Task: estimate the r²SCAN+rVV10 result for Sr3AgAsTe2 (P63/mmc, no. 194).
Answer: ρ 5.31 g/cm3, energy relative to competing phases 10 meV atom⁻¹ and cohesive energy E_c 3.99 eV atom⁻¹

Task: estimate the r2SCAN meta-GGA result for the (101) surface of Cu6Au3Ge (copper gold germanide) (P21/m, no. 11).
Answer: work function 4.98 eV

Q: What does r2SCAN meta-GGA give for ErRh3Si2 (erbium rhodium silicide) (Imma, no. 74)?
A: The formation energy per atom is -1.14 eV atom⁻¹.

Task: estimate the r2SCAN meta-GGA result for the (110) surface of Er4Mg3Si2 (Cmmm).
Answer: E_surf 1.05 J/m^2

Task: estimate the r2SCAN meta-GGA result for the (011) surface of D0a MoNi3 (spin-paired calculation).
Answer: E_surf 2.76 J/m^2

Q: What does an optimally tuned hybrid (PBE-based, with a spin-orbit correction) give for TiGe3O8 (C2/m, no. 12)?
A: The computed lowest direct band gap minus fundamental band gap from the optimally tuned hybrid is 0.20 eV.

Q: What does r²SCAN+rVV10 give for Cs2TlBiS3 (cesium thallium bismuth sulfide) (P-1, no. 2)?
A: The shear modulus is 5 GPa and the modulus of elasticity is 14 GPa.

Q: What does PET-MAD corrected by r²SCAN give for Cs2Ga2O(BO3)2 (C2221, no. 20) (temperature: 1200)?
A: The maximum minus minimum axial CTE (300–1200 K, MD with a DFT-corrected MLIP) is 53.5 10⁻⁶/K.